## amorphous InGaZnO4 surface with 6.9 OH groups per nm², band of the Hf-O stretch of OH bonded to Hf and In (mixed with the In-O stretch of OH bonded to Hf and In; one mode per cell) at the reacting site after the step O-HfCl3* + H2O → O-HfCl2(OH)* + HCl (earlier: HfCl4 binds at O-H and loses Cl as HCl), 1.2 nm² cell
r2SCAN+rVV10 results
remark: one small patch, and a learned potential made the glass; other bonds also changed, which the equation doesn't show; the product may have lower forms
average interatomic distance in the bonds that stretch: 2.159 Å
Cartesian IFC between the bonded atoms in the bond direction: 5.7 eV/Å²

## β-Si3N4(0001) (NH2: 6.0 nm⁻², NH: 6.0 nm⁻²), band of the symmetric N-H stretch of weakly hydrogen-bonded NH2 bonded to Si (4 modes per cell) at the reacting site before the step Ru(chd)(CO)3 → Ru(chd)(CO)2* + CO (chd = 1,3-cyclohexadiene), 1.5 nm² cell
rev-vdW-DF2 results
average interatomic distance in the bonds that stretch: 1.021 Å